{"compound": "C₇H₅MnNO₅", "space_group": "P2₁/c, No. 14", "method": "r2SCAN+rVV10", "V/N [Å³/atom]": 9.7}
{"compound": "SrMg₂RhZn", "space_group": "P4/mmm, No. 123", "method": "r²SCAN", "V/N [Å³/atom]": 24.2}
{"compound": "TlAgBaCl₆", "space_group": "P312, No. 149", "method": "r2SCAN+rVV10", "V/N [Å³/atom]": 29.7}
{"compound": "SrCa₃Mg", "space_group": "Pm-3m, No. 221", "method": "r²SCAN", "V/N [Å³/atom]": 41.1}
{"compound": "TlCd3O4", "space_group": "Pmn21", "method": "r²SCAN", "V/N [Å³/atom]": 16.9}
{"compound": "C₁₁H₁₈O₄", "space_group": "P-1, No. 2", "method": "r2SCAN+rVV10", "V/N [Å³/atom]": 8.0}
{"compound": "NbP₄O₁₂", "space_group": "C2/c, No. 15", "method": "r²SCAN", "V/N [Å³/atom]": 13.2}
{"compound": "BaP₂TeO₈", "space_group": "C2/m, No. 12", "method": "r²SCAN", "V/N [Å³/atom]": 15.0}
{"compound": "MnPt7", "space_group": "Fm-3m", "method": "r²SCAN", "V/N [Å³/atom]": 15.2}
{"compound": "Sr2Rh2Ga3", "space_group": "C2/m", "method": "r²SCAN", "V/N [Å³/atom]": 21.3}
{"compound": "MgNb2Co3Bi3", "space_group": "Cc", "method": "r²SCAN", "V/N [Å³/atom]": 18.7}
{"compound": "RbMg₄As₂P", "space_group": "P4/mmm, No. 123", "method": "r2SCAN+rVV10", "V/N [Å³/atom]": 25.0}
{"compound": "ordered Cs₃AuI₀.₅Cl₁.₅", "space_group": "C2/m, No. 12", "method": "r2SCAN+rVV10", "V/N [Å³/atom]": 45.2}
{"compound": "CaCrO(AsO₄)", "space_group": "C2/c, No. 15", "method": "r2SCAN+U", "V/N [Å³/atom]": 11.9}
{"compound": "Nb2PtGa", "space_group": "P21/m", "method": "r²SCAN", "V/N [Å³/atom]": 16.3}
{"compound": "BaCeSe4", "space_group": "C2/m", "method": "r2SCAN+rVV10", "V/N [Å³/atom]": 28.2}
{"compound": "Rh₂VSi", "space_group": "Cmcm, No. 63", "method": "r²SCAN", "V/N [Å³/atom]": 13.4}
{"compound": "CaRuF₆", "space_group": "R-3, No. 148", "method": "r²SCAN", "V/N [Å³/atom]": 15.0}
{"compound": "ZrFe₆P₄", "space_group": "P-6m2, No. 187", "method": "r²SCAN", "V/N [Å³/atom]": 11.9}
{"compound": "KU(PO₄)₂", "space_group": "R-3, No. 148", "method": "r2SCAN+U", "V/N [Å³/atom]": 15.3}
{"compound": "Cs₂LaPu₃O₁₂", "space_group": "C2/m, No. 12", "method": "r2SCAN+U", "V/N [Å³/atom]": 18.2}
{"compound": "YMg₂Cu₉", "space_group": "P6₃/mmc, No. 194", "method": "r²SCAN", "V/N [Å³/atom]": 14.2}
{"compound": "Mg₃Rh₃Sb", "space_group": "R-3m, No. 166", "method": "r²SCAN", "V/N [Å³/atom]": 17.1}
{"compound": "CeNiP2", "space_group": "I-4m2", "method": "r²SCAN", "V/N [Å³/atom]": 17.1}